Calculated properties

r2SCAN meta-GGA predicts that Ba(OH)Br (Pnma) has a K_0 of 25 GPa. HSE06 hybrid DFT predicts that W3Se2S4 (P-6m2) has a calculated minimum direct band gap of 1.39 eV, a calculated electronic band gap E_g with SOC included of 1.09 eV and a calculated smallest direct gap including spin–orbit coupling (SOC) of 1.09 eV. r2SCAN meta-GGA predicts that Mo4Fe2Si5 (Ibam) has a Fe-site V_zz of 3.97 ×10²¹ V/m² and an EFG asymmetry (Fe) of 0.38. r²SCAN+U predicts that CdV2(P2O7)2 (P-1) has a C45 of 21.4 GPa, a C46 of -0.8 GPa and a C56 of 20.9 GPa.